First-principles data

crystal & symmetry & case & theory & result \\
\hline
tetragonal ordered BeSe₀.₅S₀.₅ & I4̄2d, no. 122 & - & r2SCAN+SOC & energy separation between the VBM and the split-off band 0.28 eV; spin-splitting energy ΔE (VB) 0.00 meV; energy separation of the spin-split conduction bands 0.00 meV \\
PdSe & R3m & - & r2SCAN & wavelength of the reflectance dip 550 nm; dip reflectivity R_dip 56 % \\
orthorhombic Au₂S₃Sn & Cmc2₁, no. 36 & 119Sn Mössbauer spectrum & r2SCAN+rVV10 & tin isomer shift referenced to SnO₂ or CaSnO₃ 1.47 mm/s; ΔE_Q(Sn) -0.48 mm/s; V_zz at the Sn nucleus 5.75 ×10²¹ V/m²; (V_xx − V_yy)/V_zz at the Sn site 0.24 \\
Bi2In2Se5 & P-3m1 & - & r2SCAN+rVV10 & unscreened plasma frequency 1.54 eV; root-mean-square Fermi velocity 3.89 ×10⁵ m/s; ρ_0 × λ 84.9 ×10⁻¹⁶ Ω m²; plasma frequency along the direction where it is lowest 1.01 eV; Drude plasma energy (maximum over directions) 1.75 eV; resistivity–mean free path product along the best axis 67.7 ×10⁻¹⁶ Ω m² \\
M-type LuTaO4 & C2/c & - & r2SCAN & electron band mass 1.70 m_0 \\
hexagonal AuNbS₂ & P6₃/mmc, no. 194 & - & r2SCAN & wavelength of the reflectance dip 470 nm; dip reflectivity R_dip 33 % \\
hexagonal La₂Ni₂Te & P6̄m2, no. 187 & - & r2SCAN+rVV10 & DOS(E_F) (with SOC) 0.95 per eV per atom \\
orthorhombic Ga₄NiRu₃ & Pmmm, no. 47 & - & r2SCAN & per-atom electron population of the occupied Ni(3d) states 8.9; nickel 3d band centre (filled states only, Fermi level at zero) -1.75 eV; per-atom electron population of the occupied Ru(4d) states 7.5; ruthenium 4d band centre (filled states only, Fermi level at zero) -2.17 eV; per-atom electron population of the occupied Ga(4s) states 1.0; gallium 4s band centre (filled states only, Fermi level at zero) -7.56 eV \\
Mg3Pd4Al7 & C2/m & - & r2SCAN & bulk elastic modulus 100 GPa \\
La6N5F & C2/m & - & HSE06 & theoretical VBM–CBM gap 0.00 eV \\
rhombohedral CuMg₄Rh₂ & R3̄m, no. 166 & - & r2SCAN & ρλ along the worst axis 17.6 ×10⁻¹⁶ Ω m² \\
hexagonal As₂Ru₃Sc₃Si & P6̄2m, no. 189 & - & r2SCAN & C_abs/V of a small sphere in water (400–700 nm) 11 μm²/μm³; C_abs/V of a small sphere in water (700–1350 nm) 4.7 μm²/μm³ \\
rhombohedral AlBiMg₂O₆ & R3, no. 146 & - & r2SCAN & theoretical VBM–CBM gap 2.13 eV \\
Na2PbRh2O6 & C2/m & - & r2SCAN & per-atom electron population of the occupied Pb(6s) states 1.2; occupied Pb 6s band center relative to the valence band maximum -7.00 eV; per-atom electron population of the occupied Pb(6p) states 0.9; occupied Pb 6p band center relative to the valence band maximum -4.94 eV; per-atom electron population of the occupied Rh(4d) states 7.3; occupied Rh 4d band center relative to the valence band maximum -2.17 eV \\
trigonal CdCl₆InY & P3̄1c, no. 163 & - & r2SCAN+rVV10 & G 6.1 GPa; E-modulus 16.7 GPa; Poisson ratio 0.36; crystallographic density D_x 3.25 g cm⁻³; inverse volume compressibility 16.9 GPa; Ranganathan–Ostoja-Starzewski anisotropy index 3.1 \\
orthorhombic Al₆GaMg & Amm2, no. 38 & - & r2SCAN & average Bader volume of Mg 5.8 Å³; average Bader volume of Ga 22.0 Å³; average Bader volume of Al 17.6 Å³ \\